Formula  Case  Theory  Ge-Ge Wiberg bond order (bond to the leaving group)  Intrinsic atomic orbital charge on the central Ge [e]  Intrinsic atomic orbital charge on the leaving Ge [e]  Ge-F Wiberg bond order (new bond)
the intermediate in the aqueous cleavage of the Ge-Ge bond of Ge(SiH3)2(OH)-GeH3 (a cluster model of SiGe) by HF2⁻  3 further explicit waters, etchant at 1 mol/L, direct path with no adduct; at this point: with the bond broken and a new group on the center  ωB97M-V/SMD//B3LYP-D4  0.05  0.86  -0.33  0.54